DFT results

| compound | symmetry | case | theory | remark | formation energy [eV/atom] |
|---|---|---|---|---|---|
| In5Zn2Zr4 | P2/m, #10 | - | PBEsol | - | -0.3 |
| Au2Mg3Pt | P4/mmm, #123 | - | PET-OMAD-S (machine-learned potential) | - | -0.7 |
| Cs2Cu2Cd2SeS3 | Cm | - | HSE06 | - | -0.9 |
| FeNi2Pt2Si2 | C2/m, #12 | - | SevenNet-0 (machine-learned potential) | - | -0.5 |
| Al9In3Rh4 | P1, #1 | - | PBEsol | - | -0.5 |
| Au2Mg4Pd | R-3m, #166 | - | PET-OMAD-S (machine-learned potential) | - | -0.6 |
| CrGaSe3 | Cmc2_1, #36 | atomically thin sheet, 1 layer | r²SCAN+rVV10 | - | -0.7 |
| O4SiTi | Pmmm, #47 | - | LDA | doubtful: it includes the strain energy of another functional's geometry | -3.1 |